Calculated properties

According to DFT (PBE), TlYMg [P-62m] has a ΔH_f of -0.35 eV atom⁻¹.
According to PET-MAD-S 1.6 (machine-learned potential), In3GaTeSe3 [Cm] (remark: doubtful: it includes the strain energy of another functional's geometry) has a ΔH_f of -0.60 eV atom⁻¹.
According to MACE-MPA-0 (machine-learned potential), ordered PbS0.5Se0.5 [P4/mmm] has a ΔH_f of -0.55 eV atom⁻¹.
According to r2SCAN meta-GGA, CuAg2Ir6Co3 [Pm] (remark: doubtful: it includes the strain energy of another functional's geometry) has a ΔH_f of 0.20 eV atom⁻¹.